With r2SCAN+rVV10 with HSE06 band edges, we obtain for the tetragonal InGaSb₂ (001) [zincblende (100)]/cubic CuI (110) interface a valence band offset ΔE_v (positive if lower in CuI) of 0.65 eV and a conduction band offset ΔE_c (positive if lower in CuI) of -1.79 eV.

With r2SCAN+rVV10 with HSE06 band edges, we obtain for the hexagonal MoS₂ (0001)/corundum-type Cr₂O₃ (0001) interface a valence band offset ΔE_v (positive if lower in Cr₂O₃) of 0.81 eV and a conduction band offset ΔE_c (positive if lower in Cr₂O₃) of -2.29 eV.